Task: estimate the SevenNet-l3i5 (machine-learned potential) result for a sheet of ordered W₀.₅Mo₀.₅S₂ (under an in-plane biaxial strain of +1.5%).
Answer: E(ε) − E(0) 6.589 meV/atom and mean normal membrane stress (tension positive) 2.337 N/m

Task: estimate the r²SCAN result for LiCaGaAs₂ (P3m1) ((0001) in-plane biaxial strain of -3.6%).
Answer: E(ε) − E(0) 22.85 meV/atom and average of the two in-plane principal stresses (tension taken as positive) -5.083 GPa

Task: estimate the GFN1-xTB (tight binding) result for Ga₃ScO₆ (Cm) (ε_biax = -3.6% in the (001) plane, all other strains zero).
Answer: E(ε) − E(0) 25.91 meV/atom and average of the two in-plane principal stresses (tension taken as positive) -11.53 GPa

Task: estimate the GGA-PBEsol result for CuAlTi₂O₆ (R3) ((0001) in-plane biaxial strain of +2.4%).
Answer: E(ε) − E(0) 14.86 meV/atom and average of the two in-plane principal stresses (tension taken as positive) 10.00 GPa

Task: estimate the r²SCAN result for a sheet of SnO (under an in-plane biaxial strain of +4%).
Answer: E(ε) − E(0) 26.70 meV/atom and mean normal membrane stress (tension positive) 2.881 N/m

Task: estimate the PET-OMat-S (machine-learned potential) result for ordered Hf₀.₅Ti₀.₅S₂ (I4̄m2) ((100) in-plane biaxial strain of +0.5%).
Answer: E(ε) − E(0) 0.385 meV/atom and average of the two in-plane principal stresses (tension taken as positive) 0.551 GPa

Q: What does PET-MAD-S 1.6 (machine-learned potential) give for Ti₃MoSi₃Ge (Pm) (ε_biax = +3% in the (001) plane, all other strains zero)?
A: The E(ε) − E(0) is 27.74 meV/atom and the average of the two in-plane principal stresses (tension taken as positive) is 9.407 GPa.

Task: estimate the GGA-PBEsol result for MgAg2GeTe4 (I-4) (-0.8% biaxial strain in the (001) plane).
Answer: E(ε) − E(0) 0.543 meV/atom and average of the two in-plane principal stresses (tension taken as positive) -0.334 GPa

Q: What does PET-OMAD-S (machine-learned potential) give for Hf4C3N (Cmmm) (+3% uniaxial strain along [100], other dimensions held)?
A: The E(ε) − E(0) is 14.27 meV/atom and the σ_uniaxial (tensile > 0) is 12.45 GPa.

Q: What does PET-OMat-S (machine-learned potential) give for NiPt (P3m1) ((112̄0) in-plane biaxial strain of +0.8%)?
A: The E(ε) − E(0) is 1.935 meV/atom and the average of the two in-plane principal stresses (tension taken as positive) is 2.850 GPa.

Q: What does PET-MAD-S 1.6+D3(BJ) (machine-learned potential) give for HfZrNi2Sn2 (R3m) (+1% uniaxial strain along [0001])?
A: The E(ε) − E(0) is 0.955 meV/atom and the σ_uniaxial (tensile > 0) is 1.650 GPa.

Task: estimate the r²SCAN result for CsScMo₂O₈ (P3̄m1) (uniaxially strained by +0.5% along [11̄00]).
Answer: E(ε) − E(0) 0.104 meV/atom and σ_uniaxial (tensile > 0) 0.341 GPa